Computed values

gaseous GaH2(NEt2) (name: (diethylamido)dihydridogallium) was studied in G0W0@ωB97X-D3(BJ)//ωB97X-D3(BJ) (remark: not checked against measurements), where its EB of occupied level 8 (numbered from the HOMO, degenerate levels grouped) equals 14.1 eV, its EB of occupied level 9 (numbered from the HOMO, degenerate levels grouped) equals 14.5 eV, its EB of occupied level 10 (numbered from the HOMO, degenerate levels grouped) equals 15.0 eV, its EB of occupied level 11 (numbered from the HOMO, degenerate levels grouped) equals 16.0 eV, its EB of occupied level 12 (numbered from the HOMO, degenerate levels grouped) equals 16.8 eV and its EB of occupied level 13 (numbered from the HOMO, degenerate levels grouped) equals 18.8 eV. Within G0W0@ωB97X-D3(BJ)//ωB97X-D3(BJ), gaseous CCl3I (name: trichloroiodomethane) (remark: not checked against measurements) is found to have an EB of occupied level 8 (numbered from the HOMO, degenerate levels grouped) of 22.7 eV, an EB of occupied level 9 (numbered from the HOMO, degenerate levels grouped) of 26.0 eV and an EB of occupied level 10 (numbered from the HOMO, degenerate levels grouped) of 29.1 eV. Within G0W0@ωB97X-D3(BJ)//ωB97X-D3(BJ), gaseous SrCp2 (name: bis(cyclopentadienyl)strontium) (remark: not checked against measurements) is found to have an EB of occupied level 8 (numbered from the HOMO, degenerate levels grouped) of 17.5 eV, an EB of occupied level 9 (numbered from the HOMO, degenerate levels grouped) of 21.9 eV and an EB of occupied level 10 (numbered from the HOMO, degenerate levels grouped) of 26.2 eV. Within G0W0@ωB97X-D3(BJ)//ωB97X-D3(BJ), gaseous AlBr3(OMe2) (name: tribromo(dimethyl ether)aluminium) (remark: not checked against measurements) is found to have an EB of occupied level 8 (numbered from the HOMO, degenerate levels grouped) of 13.7 eV, an EB of occupied level 9 (numbered from the HOMO, degenerate levels grouped) of 15.3 eV, an EB of occupied level 10 (numbered from the HOMO, degenerate levels grouped) of 15.9 eV, an EB of occupied level 11 (numbered from the HOMO, degenerate levels grouped) of 18.1 eV, an EB of occupied level 12 (numbered from the HOMO, degenerate levels grouped) of 18.2 eV and an EB of occupied level 13 (numbered from the HOMO, degenerate levels grouped) of 18.9 eV. gaseous GaH3(thf) (name: trihydrido(tetrahydrofuran)gallium) was studied in G0W0@ωB97X-D3(BJ)//ωB97X-D3(BJ) (remark: not checked against measurements), where its EB of occupied level 8 (numbered from the HOMO, degenerate levels grouped) equals 15.5 eV, its EB of occupied level 9 (numbered from the HOMO, degenerate levels grouped) equals 16.5 eV, its EB of occupied level 10 (numbered from the HOMO, degenerate levels grouped) equals 17.8 eV, its EB of occupied level 11 (numbered from the HOMO, degenerate levels grouped) equals 18.0 eV, its EB of occupied level 12 (numbered from the HOMO, degenerate levels grouped) equals 20.5 eV and its EB of occupied level 13 (numbered from the HOMO, degenerate levels grouped) equals 20.8 eV. gaseous SbBr3 (name: antimony tribromide) was studied in G0W0@ωB97X-D3(BJ)//ωB97X-D3(BJ) (remark: not checked against measurements), where its EB of occupied level 8 (numbered from the HOMO, degenerate levels grouped) equals 25.0 eV. gaseous Ca(O2CH)2 (name: bis(formato)calcium) was studied in G0W0@ωB97X-D3(BJ)//ωB97X-D3(BJ) (remark: not checked against measurements), where its EB of occupied level 8 (numbered from the HOMO, degenerate levels grouped) equals 33.3 eV. Within G0W0@ωB97X-D3(BJ)//ωB97X-D3(BJ), gaseous GaH2Cl (name: chlorodihydridogallium) (remark: not checked against measurements) is found to have an EB of occupied level 8 (numbered from the HOMO, degenerate levels grouped) of 27.4 eV.